Calculated properties

formula & space group & case & lab value & functional & result \\
\hline
TiGeO4 & Cmmm & - & - & HSE03 & calculated band gap 2.5 eV \\
cubic barium zirconate & - & - & band gap = 5.3 eV (cubic perovskite) & GW (G0W0 from PBEsol) & calculated band gap 4.7 eV \\
ordered In0.25Ga0.5Al0.25Sb & P1 & P1 order with 56% unlike pairs & - & PBEsol & volume 30 Å³ per atom \\
Ca3BiPO8 & R3m & - & - & PBE & calculated band gap 1.4 eV \\